- C₅H₅Br₂N (space group Pca2₁), pressure: 1.5 GPa: GW (G0W0@r2SCAN) theoretical band gap 4.95 eV
- La4SiGeBr4 (space group P2/m), +3.6% shear strain between [100] and [010]: HSE06+D3 theoretical band gap 0.60 eV
- Sn₂InAuNi₈ (space group P3m1), pressure: 4 GPa: AM05 theoretical band gap 0.00 eV
- copper(I) tetracyanoborate (space group P4̄3m): TM theoretical band gap 3.29 eV
- HfZr3S3Se5 (space group Cm), +1.5% shear strain between [010] and [100]: HSE06+D3 theoretical band gap 1.12 eV
- As₂S₂Se (space group R3̄m), at the lattice parameters of Sc₂S₂Se: DFT-LDA theoretical band gap 0.41 eV [experimental value: unstrained As2S2Se (amorphous): optical gap 2.1 eV]
- Al₆NiRu₅ (space group Cmmm): vdW-DF3-opt1 theoretical band gap 0.00 eV
- MnHfC (space group P6̄2m), under biaxial strain of -2.4% in the (0001) plane: OFR2 theoretical band gap 0.00 eV
- Pt₇MnSi₂ (space group I4/mmm), -3% uniaxial deformation along [001]: SOGGA theoretical band gap 0.00 eV
- Al₃In₄Sb₇ (space group R3m), 43% unlike-species pairs, R3m ordering: HSE06 hybrid DFT theoretical band gap 1.01 eV
- ramsdellite-type titanium dioxide, [001] axis strained by +2.4%, remaining dimensions unchanged: SCAN0 theoretical band gap 5.18 eV [experimental value: unstrained TiO2 (phase not stated): band gap 3.2 eV (bulk)]
- Al₈Ni₂PtIrRu₄ (space group Fmm2): v2-sregTM theoretical band gap 0.00 eV
- InBiCu₂Se₄ (space group I4̄2m): MS2 theoretical band gap 0.70 eV
- Nb₄Ta₅ (space group Fmmm), -1.5% uniaxial deformation along [010]: optB88-vdW theoretical band gap 0.00 eV
- Pt₆ZnMg (space group Fm3̄m), -2.4% biaxial strain parallel to (111), zero out-of-plane strain: HSE06 hybrid DFT theoretical band gap 0.00 eV
- MnNa₂SiSe₄ (space group P4̄): HSE06 hybrid DFT theoretical band gap 3.11 eV
- FeCaSrH₆ (space group F4̄3m): HSE06 hybrid DFT theoretical band gap 3.88 eV
- copper germanium telluride (space group Imm2), +1% uniaxial deformation along [001]: HSE06 hybrid DFT theoretical band gap 0.00 eV
- AlPt₄Ti₅ (space group P4/mmm): BLYP theoretical band gap 0.00 eV
- C16H6N4O4 (space group P21), at 3 GPa: PBE0 theoretical band gap 2.45 eV
- Ti₃Si₅C₈ (space group P3m1), under biaxial strain of +1% in the (112̄0) plane: TASK theoretical band gap 1.20 eV
- Ge₄SeTe₃ (space group Cm), under biaxial strain of -3.6% in the (001) plane: SG4 theoretical band gap 0.00 eV
- Zn₄Mg₄S₇Se (space group P3m1), under biaxial strain of +3% in the (101̄0) plane: HSE06 hybrid DFT theoretical band gap 2.71 eV
- Ga₂NbV₂ (space group P4/mbm), [110] axis strained by -2.4%, remaining dimensions unchanged: HSE06 hybrid DFT theoretical band gap 0.00 eV
- NiRhSi₃Ge (space group Pm): HSE06 hybrid DFT theoretical band gap 0.00 eV
- SrMg2Ir4Si4 (space group I-42m), -1% uniaxial strain along [100]: SCAN theoretical band gap 0.00 eV
- Ni₂FeMn (space group Pmmm), +1.5% uniaxial deformation along [001]: DFT-LDA (remark: not the ground state) theoretical band gap 0.00 eV
- Hf₂K₂O₅ (space group C2/m): DFT-LDA theoretical band gap 3.47 eV
- hafnium silicon selenide (space group P4/nmm): mBJ theoretical band gap 0.00 eV
- NiPt₉Mg₂ (space group P4/mmm): PBEsol+SOC theoretical band gap 0.00 eV
- LiCsTeBr₄Cl₂ (space group C2), pressure: 2 GPa: sX-LDA theoretical band gap 2.94 eV
- Rb₂GeH₅F (space group I4mm), at the lattice parameters of Rb₂SiH₅F: HSE06 hybrid DFT theoretical band gap 2.95 eV